First-principles data

## sublimation of 1/2 mol of solid Ga2I6 to give 1 mol of gaseous GaI3, molecular crystal, space group P21/c, 2 formula units per primitive cell
rev-vdW-DF2 results
remark: this method missed its lab check on differences between like compounds
ΔZPE of sublimation: -1.3 kJ mol⁻¹

## Si_Zr at the 180° domain wall on (010) in polar orthorhombic ZrO2 (space group Pca2_1), with the tetragonal pattern reversed and the polar layers in register, which is locally Pbca, charge 0, defect at (0, 0, 0) of the non-polar parent's cell, one defect per 54 Å² of wall, wall moving with oxygen crossing the cation plane
PBEsol on r2SCAN+rVV10 geometries results
remark: not checked against measurements
energy barrier for the domain wall to step through the defect in the easier direction: 0.271 eV
energy barrier for the domain wall to step through the defect in the harder direction: 0.668 eV
overall DW propagation barrier across the defect site (easier direction): 1.088 eV
overall activation energy for the domain wall to cross the defect, harder direction: 1.101 eV
DW migration barrier, defect-free, same wall area: 0.650 eV

## InGaZnO4 [P2/m], Al on Ga's site next to interstitial F, Ga and Zn ordered in rows, charge 0, spin 1/2, about C1 symmetry, nucleus: In with 6 O at 2.14 to 2.25 Å, 4.94 Å from the atom with the most spin
HSE06 results
remark: the isotropic part lacks core polarization
A_iso(¹¹⁵In): -6.19 MHz
¹¹⁵In anisotropic HF coupling A_aniso (A∥ = A_iso + 2A_aniso): 0.24 MHz

## monoclinic ZrO2 [P21/c], C on O's site next to C on O's site, charge +4, at a 3-fold site of O, C1 symmetry
PBEsol at r2SCAN's lattice results
d(C–C) at the defect: 1.348 Å

## tetragonal (P42/nmc) ZrO2 with In on 6.25% of the cation sites and compensating vacancies on 1.56% of the O sites, clamped to the polar phase's (111) plane at +2% biaxial strain, in its own lowest orientation, one quasi-random Zr30In2O63 cell
LDA results
remark: not checked against measurements; the tetragonal cell is distorted, and is tetragonal only on average
smallest of the three pseudocubic lattice parameters: 5.075 Å
length of the middle pseudocubic axis: 5.078 Å
pseudocubic long-axis length: 5.177 Å

## α-cristobalite SiO2(101) surface with a single-silanol density of 4.9 nm⁻², reaction O-Hf(C5H5)(NMe2)2* + H → O-Hf(C5H5)(NMe2)* + HNMe2 (ligand's removal by a hydrogen atom; following O-H* + HfCp(NMe2)3 → O-Hf(C5H5)(NMe2)2* + HNMe2; the grafted Hf is bonded to one O of the surface), 1.63 nm² cell
r2SCAN+rVV10 results
remark: not checked against measurements; the surface has already gained unpaired spins
activation barrier from the adsorbed state: 0.26 eV

## clean Si0.25Ge0.75(001)-2×1, band of the symmetric Si-Cl stretch of Cl bonded to Si (mixed with the Si-Si stretch of SiH bonded to two Cl and Si; one mode per cell) at the reacting site after the step SiH2Cl2(g) → SiHCl2* + H* (at the two atoms of one dimer (bare Si and bare Si)), 2.5 nm² cell
rev-vdW-DF2 results
remark: not checked against measurements; the product may have lower forms
out-of-plane IR intensity per cell: 21 km/mol

## gas-phase dissociation Pd(hfac)⁺ → Pd⁺ + hfac, hfac: hexafluoroacetylacetonato
ωB97M-V//ωB97X-D3(BJ) results
remark: not checked against measurements
D(0 K): 2.17 eV

## CH3CHCHC* → CH2CHCHC* + H* on Ru(10-11)
RPBE//rev-vdW-DF2 results
remark: not checked against measurements
reaction energy E_rxn, non-interacting separate adsorbates: -0.23 eV

## amorphous In-Ga-Zn oxide (In:Ga:Zn = 1:2:1), In atom (bonded to 4 O; to 6 O without the defect; 2.52 Å from the defect) at an O vacancy holding one H (charge +1; as H on metal; the missing O was bonded to 3 In and 1 Ga; nearest metals In at 1.9 Å, In at 2.5 Å, In at 2.6 Å, Ga at 2.7 Å and Zn at 3.0 Å)
LAK on r2SCAN geometries results
remark: such values missed their lab check, which had only other elements; a learned potential made the glass; includes a lasting rearrangement of the glass
nuclear quadrupole interaction constant C_Q(¹¹⁵In): -161 MHz

## In-Ga-Zn oxide (amorphous, 2:1:1 metal atomic ratio), In atom (neighbours O at 2.09, 2.10, 2.15, 2.16, 2.19 and 2.58 Å; nearest metal Zn at 3.03 Å), defect-free, quenched sample 7
LAK ΔSCF on r2SCAN geometries results
remark: not checked against measurements; a learned potential made the glass
XPS chemical shift ΔE_b of the In 3d level relative to its mean in the defect-free film: -0.29 eV

## the gas-phase dissociation Mo(cod)(CO)2 → Mo(cod)(CO) + CO, cod: 1,5-cyclooctadiene
r2SCAN-D4//ωB97X-D3(BJ) results
remark: not checked against measurements
bond cleavage energy at 0 K: 2.15 eV

## amorphous HfO2 with 6.7 OH per nm², reaction Ta(NMe2)5 → Ta(NMe2)4* + NMe2* (with one of the surface's OH pulled off it and onto the Ta, so that the unit has no bond to the surface; Ta(NMe2)5 = pentakis(dimethylamido)tantalum), 1.19 nm² cell
rev-vdW-DF2//r2SCAN+rVV10 results
remark: r2SCAN+rVV10 missed its lab check on barriers; a lower, reacted state exists; one patch of a glass that a learned potential made
E_a from the adsorbed state: 1.19 eV

## the reaction Rh(acac)2* → Rh(CH3C(O)CHC(CH2)O)(acac)* + H* on Rh(111), acac: acetylacetonate
harmonic transition-state theory on RPBE//rev-vdW-DF2 results
base-10 logarithm of the forward reaction rate constant in s⁻¹ at 200 °C: 10.6
base-10 logarithm of the forward reaction rate constant in s⁻¹ at 300 °C: 11.2
base-10 logarithm of the forward reaction rate constant in s⁻¹ at 400 °C: 11.6
log10 of the reverse rate constant in s⁻¹ at 300 °C, per site at unit coverages: 7.8

## SiH3N(CH3)2 on the silicon-terminated (021) surface of C49-phase TiSi2 (lattice parameters a < c < b)
r2SCAN+rVV10//rev-vdW-DF2 results
remark: the same calculation in rev-vdW-DF2 missed its lab check; the surface itself rearranges
E_ad (negative = bound): -1.37 eV
E_f (vs. CH4(g), NH3(g), SiH4(g), H2(g)): 0.49 eV

## Bi solute at the Σ7(321)[-111] STGB of fcc Al, one solute atom per 1.19 nm²
r²SCAN results
remark: only its sign was checked against measurements
change in ideal work of separation per segregant atom, Rice-Wang thermodynamic model, segregant at its most favourable site on either fracture surface (negative if embrittling): -1.34 eV
W_sep(segregated) − W_sep(clean), solute at the lowest-energy site on either fracture surface: -0.18 J/m²

## the gas-phase dissociative ionization e⁻ + Al(OEt)3 → Al(OEt)2⁺ (rearranged) + OEt + 2 e⁻
r2SCAN-D4//ωB97X-D3(BJ) results
remark: not checked against measurements; a structure keeps a stray imaginary mode
thermodynamic threshold (T = 0 K): 11.28 eV

## HfO2 with vanadium on 12.5% of its cation sites and charge-compensating vacancies on 3.12% of its cation sites, in the polar orthorhombic Pca2_1 phase, stress-free, one quasi-random Hf27V4O64 cell, single domain, axis 1 the long one and 3 along the polarization as counted from fluorite
r2SCAN+rVV10 results
remark: not checked against measurements
C11: 279 GPa
C22: 351 GPa
C33: 347 GPa
C23: 124 GPa
C13: 80 GPa
C12: 118 GPa

## h-BN-like layered hexagonal AlN (layers held flat), clamped to the wurtzite phase's (0001) plane at +1% biaxial strain
LDA results
remark: not checked against measurements
energy relative to the wurtzite film: 325.9 meV per formula unit

## reaction CuO(cod)* → Cu(cod)* + O* on Cu(111), cod: 1,5-cyclooctadiene
rev-vdW-DF2 results
remark: the saddle has no imaginary mode on a rigid slab
stretched Cu-O bond length in the TS geometry (bond breaking): 2.66 Å
net Bader charge of the adsorbate at the transition state: -0.50 e
zero-point energy contribution to the forward activation barrier: 0.00 eV

## the reaction Mo(C6H6)* → Mo* + C6H6* on Si-terminated tetragonal MoSi2(112)
optB88-vdW//rev-vdW-DF2 results
remark: this method puts whole depositions too far uphill
reaction energy E_rxn, non-interacting separate adsorbates: 1.58 eV

## Cu(dmap)2 adsorbed on Al-terminated θ-CuAl2(001) precovered with 15.9 Al per nm², 1.83 nm² cell, dmap: 1-dimethylamino-2-propoxide
rev-vdW-DF2 results
remark: an adsorbed state may be short-lived
length of the longest C-N bond within the adsorbed species: 1.48 Å

## 4H-silicon carbide, Y_C, 4H polytype, quasi-cubic (k) C site, charge +2, 1 unpaired electron, Y relaxed off the site
HSE06 results
remark: from a small supercell, whose images affect the defect strongly
yttrium–silicon separation for the 3rd to 4th closest Si atoms in the combined coordination environment of Y and its starting site: 2.65 Å
radial force constant for the 3rd to 4th shortest Y–Si contacts (counting Si atoms neighbouring Y or its unrelaxed site): 8.5 eV/Å²

## an isolated pair of neutral Si and Co atoms, lowest electronic state found, relative to the separate atoms
scalar-relativistic r2SCAN results
remark: not checked against measurements
V(r = 0.5 Å): 750.3 eV
V(r = 0.6 Å): 433.0 eV
V(r = 0.7 Å): 258.5 eV